Simulation summary

[RPA@PBEsol] tetragonal Mn₂CoZnC (P4/mmm, tetragonal) (remark: doubtful: it includes the strain energy of another functional's geometry): formation energy = -0.01 eV/atom
[PBEsol] orthorhombic Ta₃Nb₂Fe (Cmmm, orthorhombic), ferromagnetic: cell volume per atom = 16.3 A^3/atom
[OFR2] orthorhombic La₂Pt₂SiGe₃ (Amm2, orthorhombic), uniaxial strain ε = -3% along [001]: calculated energy band gap = 0.00 eV
[r2SCAN] tetragonal ZrSnSe₂S₂ (P-4, tetragonal): me* = 0.65 m_0
[PBEsol] LaZnGa (Ima2): cell volume per atom = 21.6 A^3/atom
[r2SCAN+rVV10] orthorhombic Ti₅Co₆Cu (Immm, orthorhombic): calculated energy band gap = 0.00 eV
[LDA] trigonal neptunium trihydride (NpH₃) (P-3m1, trigonal), +3.6% (0001) biaxial strain: cell volume per atom = 9.5 A^3/atom
[PBEsol] HfTiCr4 (Pmma), -3% uniaxial strain along [100]: near-Fermi-level density of states (DOS, window half-width ≈ 0.4 eV) = 0.702 states/eV per atom, ΔE vs. the undeformed cell = 7.677 meV/atom, uniaxial stress σ (positive in tension) = -5.889 GPa
[PBEsol+D3(BJ)] orthorhombic Zn₃HgSe₄ (Fmm2, orthorhombic), ordered, space group Amm2 (remark: doubtful: it includes the strain energy of another functional's geometry): formation energy = -0.41 eV/atom
[EAM (force field)] orthorhombic Au₂Ag₃ (Immm, orthorhombic): VRH shear modulus G = 34.31 GPa, VRH-averaged elastic modulus E = 94.36 GPa, Poisson's ratio (Voigt–Reuss–Hill average) = 0.375, polycrystalline longitudinal elastic wave velocity vl = 3.475 km/s, transverse acoustic velocity vT in polycrystalline form = 1.554 km/s, Debye temperature ΘD from the average sound velocity = 203.9 K
[BEEF-vdW] orthorhombic LaGd₅IrSe₂ (Amm2, orthorhombic) (remark: doubtful: it includes the strain energy of another functional's geometry): formation energy = -0.87 eV/atom
[HISS] cubic WRu (Pm-3m, cubic), at the lattice parameters of TiRu: calculated energy band gap = 0.00 eV [experiment: unstrained WRu (phase not stated): band gap = 0 eV (a metal, no gap)]